Formula & Space group & Functional & Remark & Excess enthalpy over a mechanical mixture of Pmm2 Ga₃AlN₄ and Pmm2 Ga₃AlP₄ [meV atom⁻¹] \\
\hline
orthorhombic Ga₃AlP₂N₂ & Pmm2, orthorhombic & rVV10 & doubtful: it includes the strain energy of another functional's geometry & 235.3 \\